First-principles data

With r²SCAN on r²SCAN+rVV10 geometries, we obtain for a C atom (in C2H5Ga; bonded to 2 H, C and Ga) of the adsorbed product of the step O-H* + O-GaEt2* → (O)2GaEt* + C2H6 (earlier: GaEt3 binds at O-H and loses Et as C2H6) on OH-terminated amorphous InGaZnO$_{4}$ (6.9 OH nm⁻²) (surface coverage 0.86 nm⁻²) (remark: one small patch, and a learned potential made the glass; the surface is metastable, as it has a lower form; the product may have lower forms) a net Bader charge of the carbon atom in the ground state of -0.35 e, a QTAIM charge of C in the presence of the core hole, including the hole's charge of -1.18 e and a Bader electron gain ΔN of the adsorbate in response to core ionization (overestimates the transferred charge) of 0.24.

Calculations on the As-vacancy pair (As$_{\mathrm{Si}}$–v$_{\mathrm{Si}}$) in 4H-carborundum (4H, charge -3, sites Si[4 C, 1.88–1.89 Å] and Si[4 C, 1.89–1.90 Å]) with DFT (r2SCAN) yield a C Bader charge (one atom, 1.2 Å from the defect center) of -2.07 e, a C Bader charge (one atom, 2.2 Å from the defect center) of -2.27 e, an average partial charge from Bader analysis of 2 carbon atoms 2.6 Å away from the defect center of -2.65 e, an average partial charge from Bader analysis of 2 silicon atoms 2.6 Å away from the defect center of 2.76 e, an average partial charge from Bader analysis of 2 silicon atoms 2.7 Å away from the defect center of 2.73 e and an average partial charge from Bader analysis of 2 carbon atoms 3.1 Å away from the defect center of -2.31 e.

With r²SCAN on r²SCAN+rVV10 geometries, we obtain for a surface C atom (bonded to 3 H, and to C of the adsorbate; level with the adsorbate-free surface's top heavy atom) beside reacted CO (turned into C2H3O (with CH3 from the slab, on Si)) on amorphous SiO$_{2}$ bearing 2.1 trimethylsiloxy (OSiMe3) groups and 2.1 OH per nm² (surface coverage 0.69 nm⁻²) (remark: one small patch, and a learned potential made the glass; the surface is metastable, as it has a lower form; other products may be lower) a net Bader charge of the carbon atom in the ground state of -0.09 e and a QTAIM charge of C in the presence of the core hole, including the hole's charge of -1.16 e.

Calculations on a C atom (bonded to H, C and S, and to Ta of the surface; one of 2 alike) of intact adsorbed thiophene on bare cubic TaN(100), distorted (coverage 0.65 per nm²) with r²SCAN on r²SCAN+rVV10 geometries (remark: the thin slab distorts; the surface is metastable, as it has a lower form) yield a net Bader charge of the carbon atom in the ground state of -0.36 e, a QTAIM charge of C in the presence of the core hole, including the hole's charge of -1.10 e and a Bader electron gain ΔN of the adsorbate in response to core ionization (overestimates the transferred charge) of 0.69.

With r²SCAN on r²SCAN+rVV10 geometries, we obtain for a C atom (bonded to O and 2 Co; one of 2 alike) of gaseous dicobalt octacarbonyl (Co2(CO)8) (isolated molecule) a net Bader charge of the carbon atom in the ground state of 0.88 e and a QTAIM charge of C in the presence of the core hole, including the hole's charge of 0.24 e.

With r²SCAN on r²SCAN+rVV10 geometries, we obtain for a C atom (bonded to 3 H and C; one of 3 alike) of intact adsorbed tBuOH on clean Mo(110) surface (surface coverage 0.89 nm⁻²) a net Bader charge of the carbon atom in the ground state of -0.03 e, a QTAIM charge of C in the presence of the core hole, including the hole's charge of -1.13 e, a Bader electron gain ΔN of the adsorbate in response to core ionization (overestimates the transferred charge) of 0.42 and a spread of initial-state C 1s binding-energy shifts over like sites (maximum minus minimum) of 0.11 eV.

With r²SCAN on r²SCAN+rVV10 geometries, we obtain for a C atom (bonded to H, 2 C and Mg; C-C 1.42 Å, C-Mg 2.36 Å; one of 5 alike) of intact adsorbed MgCp2 on a-Al$_{2}$O$_{3}$ with F coverage of 7.2 nm⁻² (surface coverage 0.90 nm⁻²) (remark: one small patch, and a learned potential made the glass; the surface is metastable, as it has a lower form; partly dissociated, with a bond stretched by over 18%; a bond of the surface opens) a net Bader charge of the carbon atom in the ground state of -0.16 e, a QTAIM charge of C in the presence of the core hole, including the hole's charge of -1.27 e, a Bader electron gain ΔN of the adsorbate in response to core ionization (overestimates the transferred charge) of 0.07 and a spread of initial-state C 1s binding-energy shifts over like sites (maximum minus minimum) of 0.09 eV.

With r²SCAN on r²SCAN+rVV10 geometries, we obtain for a C atom (bonded to H, 2 C and Mo; C-C 1.39 to 1.42 Å, C-Mo 2.40 Å; one of 5 alike) of intact adsorbed Mo(C6H6)2 on bare Ru(0001) (coverage 0.99 per nm²) (remark: partly dissociated, with a bond stretched by over 18%; at best metastable, as a reacted form is lower; a charge-transfer final state, so the main line may lie higher) a QTAIM charge of C in the presence of the core hole, including the hole's charge of -1.29 e and a Bader electron gain ΔN of the adsorbate in response to core ionization (overestimates the transferred charge) of 0.95.

Calculations on C on O's site next to Nb on Zr's site in monoclinic ZrO2 (P21/c) (charge +3, on the O site with 3 Zr at 2.05 to 2.16 Å, atom: C with 2 O at 1.49 to 1.50 Å, 1 Nb at 2.03 Å and 2 Zr at 2.41 to 2.81 Å, part of the defect) with DFT (r2SCAN) yield a net Bader charge on C in the ground state of 0.15 e.

Calculations on a C atom (in C5H7O2; bonded to H and 2 C) of reacted acetylacetone (enol) (split into C5H7O2 (on Ti) and H (on O)) on bare rutile-phase TiO$_{2}$ (110) substrate (surface coverage 0.87 nm⁻²) with r²SCAN on r²SCAN+rVV10 geometries (remark: other products may be lower) yield a net Bader charge of the carbon atom in the ground state of -0.01 e, a QTAIM charge of C in the presence of the core hole, including the hole's charge of -1.26 e and a Bader electron gain ΔN of the adsorbate in response to core ionization (overestimates the transferred charge) of 0.24.

Calculations on a C atom (in C3NiO3; bonded to O and Ni, and to Ir of the surface; one of 2 alike) of the adsorbed product of the step Ni(CO)4 → Ni(CO)3* + CO* on bare Ir(111) (coverage 0.98 per nm²) with r²SCAN on r²SCAN+rVV10 geometries (remark: the product may have lower forms) yield a net Bader charge of the carbon atom in the ground state of 0.88 e, a QTAIM charge of C in the presence of the core hole, including the hole's charge of 0.17 e and a Bader electron gain ΔN of the adsorbate in response to core ionization (overestimates the transferred charge) of 1.07.

With r²SCAN on r²SCAN+rVV10 geometries, we obtain for a C atom (bonded to 3 H and Al; one of 2 alike) of intact adsorbed AlMe2(OiPr) on F–Si(100)(2×1) with one Si–F bond per dimer atom (surface coverage 0.85 nm⁻²) (remark: at best metastable, as a reacted form is lower) a net Bader charge of the carbon atom in the ground state of -0.74 e, a QTAIM charge of C in the presence of the core hole, including the hole's charge of -1.37 e and a Bader electron gain ΔN of the adsorbate in response to core ionization (overestimates the transferred charge) of 0.09.

With r²SCAN on r²SCAN+rVV10 geometries, we obtain for a C atom (in C5HF6O2; bonded to 3 F and C; one of 2 alike) of reacted hexafluoroacetylacetone (enol) (split into C5HF6O2 (on Zn) and H (on O)) on fluorinated ZnO(10$\bar{1}$0) (wurtzite) with F at 11.9 per nm² (surface coverage 0.75 nm⁻²) (remark: the surface is metastable, as it has a lower form; other products may be lower) a net Bader charge of the carbon atom in the ground state of 1.87 e, a QTAIM charge of C in the presence of the core hole, including the hole's charge of 0.91 e, a Bader electron gain ΔN of the adsorbate in response to core ionization (overestimates the transferred charge) of 0.12 and a spread of initial-state C 1s binding-energy shifts over like sites (maximum minus minimum) of 0.06 eV.

With r²SCAN on r²SCAN+rVV10 geometries, we obtain for a C atom (in C8H21N2Si; bonded to 3 H and C, and to Cu of the surface) of reacted SiH2(NHtBu)2 (split into C8H21N2Si (on Cu and O) and OH (with O from the slab, with no bond to the surface)) on clean (111)-oriented Cu$_{2}$O surface (surface coverage 0.81 nm⁻²) (remark: another termination may be more stable; the surface is metastable, as it has a lower form; includes a rearrangement of the slab; other products may be lower) a net Bader charge of the carbon atom in the ground state of -0.08 e, a QTAIM charge of C in the presence of the core hole, including the hole's charge of -1.11 e and a Bader electron gain ΔN of the adsorbate in response to core ionization (overestimates the transferred charge) of 0.23.

Calculations on C at an interstitial site (C$_{\mathrm{i}}$) in platinum dialuminide (PtAl$_{2}$) (#225) (other low-energy geometry: C_Pt with the ejected host Pt off-lattice, C–Al coordination number 6, C offset 0.60 Å from the nearest ideal Pt site) with DFT (r2SCAN) yield a C Bader charge of -2.90 e and a carbon atomic volume V from Bader partitioning of 21.9 Å³.

With r²SCAN on r²SCAN+rVV10 geometries, we obtain for a C atom (bonded to 3 C and Ru, and to W of the surface) of intact adsorbed (2,4-dimethylpentadienyl)(ethylcyclopentadienyl)ruthenium on bare W(110) (coverage 0.88 per nm²) (remark: partly dissociated, with a bond stretched by over 18%) a net Bader charge of the carbon atom in the ground state of -0.16 e, a QTAIM charge of C in the presence of the core hole, including the hole's charge of -1.10 e and a Bader electron gain ΔN of the adsorbate in response to core ionization (overestimates the transferred charge) of 0.81.

With r²SCAN on r²SCAN+rVV10 geometries, we obtain for a C atom (in C3H9OSi; bonded to 3 H and Si; C-Si 1.88 Å) of reacted SiMe3(OH) (split into C3H9OSi (on Hf) and H (on O)) on bare monoclinic HfO2(-111) (coverage 0.76 per nm²) (remark: other products may be lower) a net Bader charge of the carbon atom in the ground state of -0.75 e, a QTAIM charge of C in the presence of the core hole, including the hole's charge of -1.41 e and a Bader electron gain ΔN of the adsorbate in response to core ionization (overestimates the transferred charge) of 0.14.

Calculations on a C atom (in C4H10Ga; bonded to 2 H, C and Ga; C-C 1.53 Å, C-Ga 1.96 Å) of reacted GaEt3 (split into C4H10Ga (on O) and C2H5 (on Ga)) on bare (010) β-Ga$_{2}$O$_{3}$ (surface coverage 0.73 nm⁻²) with r²SCAN on r²SCAN+rVV10 geometries (remark: the surface is metastable, as it has a lower form; other products may be lower) yield a net Bader charge of the carbon atom in the ground state of -0.39 e, a QTAIM charge of C in the presence of the core hole, including the hole's charge of -1.19 e and a Bader electron gain ΔN of the adsorbate in response to core ionization (overestimates the transferred charge) of 0.16.

With r²SCAN on r²SCAN+rVV10 geometries, we obtain for a C atom (in C6H6N; bonded to H and 2 C; one of 4 alike) of reacted aniline (split into C6H6N (on Si) and H (on N)) on bare (10$\bar{1}$0) β-Si$_{3}$N$_{4}$ (surface coverage 0.76 nm⁻²) (remark: other products may be lower; less sure, as electrons probably drifted into a level that the hole pulls down) a QTAIM charge of C in the presence of the core hole, including the hole's charge of -1.24 e and a Bader electron gain ΔN of the adsorbate in response to core ionization (overestimates the transferred charge) of 0.23.

Calculations on (10$\bar{1}$0) cleavage through a layer of substitutional C on Al sites in aluminium nitride (AlN) (#186) (wurtzite-type, C sheet concentration 1.62 nm⁻², i.e. 1 per 4 (1×1) cells of the plane, no net charge, original interplanar gap of 1.79 Å at the cut, each half ending in Al and N, C at the surface following cleavage and relaxation) with DFT (r2SCAN) yield a C Bader charge of 1.45 e, a shortest C-N interatomic distance of 1.317 Å, a C height above the topmost host atom of -0.79 Å and a local magnetic moment on C of 0.03 μ_B.

With r²SCAN on r²SCAN+rVV10 geometries, we obtain for a C atom (in C2H6N; bonded to 3 H and N; one of 2 alike) of the adsorbed product of the step SiMe3* → SiMe2* + Me* (earlier: SiMe3(NMe2) dissociates at its bond to NMe2) on clean Pt(111) surface (surface coverage 0.94 nm⁻²) (remark: the program warned about the relaxation's electronic state; the product may have lower forms) a net Bader charge of the carbon atom in the ground state of 0.38 e, a QTAIM charge of C in the presence of the core hole, including the hole's charge of -0.76 e, a Bader electron gain ΔN of the adsorbate in response to core ionization (overestimates the transferred charge) of 0.62 and a spread of initial-state C 1s binding-energy shifts over like sites (maximum minus minimum) of 0.06 eV.

Calculations on a C atom (bonded to 3 H and C; one of 8 alike) of intact adsorbed Ti(OiPr)4 on clean (100)-oriented MgO surface (surface coverage 0.57 nm⁻²) with r²SCAN on r²SCAN+rVV10 geometries yield a net Bader charge of the carbon atom in the ground state of 0.09 e, a QTAIM charge of C in the presence of the core hole, including the hole's charge of -1.11 e, a Bader electron gain ΔN of the adsorbate in response to core ionization (overestimates the transferred charge) of 0.13 and a spread of initial-state C 1s binding-energy shifts over like sites (maximum minus minimum) of 0.21 eV.

Calculations on a C atom (in C2H6Ga; bonded to 3 H and Ga; one of 2 alike) of the adsorbed product of the step N-H* + GaMe3 → N-GaMe2* + CH4 on TiN(111) slab capped by a complete layer of NH in place of the next N plane (surface coverage 1.08 nm⁻²) with r²SCAN on r²SCAN+rVV10 geometries (remark: an idealized termination; the product may have lower forms; the hole is probably overscreened in this small cell) yield a QTAIM charge of C in the presence of the core hole, including the hole's charge of -1.23 e and a Bader electron gain ΔN of the adsorbate in response to core ionization (overestimates the transferred charge) of 0.40.

Calculations on a C atom (bonded to 2 H, O and C) of intact adsorbed EtOH on clean Ta(110) surface (surface coverage 0.81 nm⁻²) with r²SCAN on r²SCAN+rVV10 geometries (remark: at best metastable, as a reacted form is lower) yield a net Bader charge of the carbon atom in the ground state of 0.44 e, a QTAIM charge of C in the presence of the core hole, including the hole's charge of -0.73 e and a Bader electron gain ΔN of the adsorbate in response to core ionization (overestimates the transferred charge) of 0.58.

With r²SCAN on r²SCAN+rVV10 geometries, we obtain for a C atom (bonded to 3 H and N; one of 2 alike) of intact adsorbed SiMe3(NMe2) on clean Cu(100) surface (surface coverage 0.99 nm⁻²) a net Bader charge of the carbon atom in the ground state of 0.24 e, a QTAIM charge of C in the presence of the core hole, including the hole's charge of -0.82 e and a Bader electron gain ΔN of the adsorbate in response to core ionization (overestimates the transferred charge) of 0.38.

Calculations on a C atom (in C5HF6O2, which has no bond to the surface; bonded to 3 F and C; one of 2 alike) of reacted hexafluoroacetylacetone (enol) (split into C5HF6O2 (with no bond to the surface) and H (on O)) on GaN(0001) with 75% OH and 25% H$_{2}$O on the top-layer Ga sites (surface coverage 0.95 nm⁻²) with r²SCAN on r²SCAN+rVV10 geometries (remark: the slab has an unscreened polarization field; the surface is metastable, as it has a lower form; other products may be lower) yield a net Bader charge of the carbon atom in the ground state of 1.83 e, a QTAIM charge of C in the presence of the core hole, including the hole's charge of 0.89 e, a Bader electron gain ΔN of the adsorbate in response to core ionization (overestimates the transferred charge) of 0.07 and a spread of initial-state C 1s binding-energy shifts over like sites (maximum minus minimum) of 0.10 eV.

Calculations on a C atom (bonded to H and 2 C, and to Co of the surface; C-C 1.43 to 1.44 Å, C-surface Co 2.02 Å; one of 2 alike) of intact adsorbed PhSH on clean Co(0001) surface (surface coverage 1.19 nm⁻²) with r²SCAN on r²SCAN+rVV10 geometries (remark: at best metastable, as a reacted form is lower) yield a net Bader charge of the carbon atom in the ground state of -0.10 e, a QTAIM charge of C in the presence of the core hole, including the hole's charge of -1.26 e and a Bader electron gain ΔN of the adsorbate in response to core ionization (overestimates the transferred charge) of 0.91.

With DFT (r2SCAN), we obtain for C at an interstitial site (C$_{\mathrm{i}}$) in zirconium boride (ZrB$_{2}$) (#191) (lowest-energy site, C coordinated by 2 B) a C Bader charge of -2.50 e and a carbon atomic volume V from Bader partitioning of 10.9 Å³.

Calculations on a C atom (bonded to 3 C and Ru) of intact adsorbed Ru(EtCp)2 on clean Ge(100)-p(2×2) surface with asymmetric dimers (surface coverage 0.78 nm⁻²) with r²SCAN on r²SCAN+rVV10 geometries (remark: partly dissociated, with a bond stretched by over 18%; less sure, as electrons probably drifted into a level that the hole pulls down) yield a QTAIM charge of C in the presence of the core hole, including the hole's charge of -1.19 e and a Bader electron gain ΔN of the adsorbate in response to core ionization (overestimates the transferred charge) of 0.48.

Calculations on a C atom (in C5H16NSi, which has no bond to the surface; bonded to 3 H and N; C-N 1.49 Å) of reacted SiMe3(NMe2) (turned into C5H16NSi (with H from the slab, with no bond to the surface)) on OH-terminated amorphous Ta$_{2}$O$_{5}$ (4.7 OH nm⁻²) (surface coverage 0.79 nm⁻²) with r²SCAN on r²SCAN+rVV10 geometries (remark: one small patch, and a learned potential made the glass; the surface is metastable, as it has a lower form; other products may be lower) yield a net Bader charge of the carbon atom in the ground state of 0.24 e, a QTAIM charge of C in the presence of the core hole, including the hole's charge of -0.81 e and a Bader electron gain ΔN of the adsorbate in response to core ionization (overestimates the transferred charge) of 0.08.

Calculations on C migration by the interstitial mechanism in Ta4N3 (I4/mmm) (on the way C takes a site of N and pushes that atom out, at the highest saddle for diffusion within the (001) plane, C next to 5 Ta, host N displaced off the lattice sites) with DFT (r2SCAN) yield a C Bader charge of -1.58 e and a carbon atomic volume V from Bader partitioning of 10.3 Å³.

Calculations on migration of the C interstitial in Ti$_{2}$AlN (#194) (at rest C takes a site of N and pushes that atom out, highest saddle for in-plane diffusion in (001), C coordinated by 3 Al and 2 Ti) with DFT (r2SCAN) yield a C Bader charge of -2.41 e and a carbon atomic volume V from Bader partitioning of 17.1 Å³.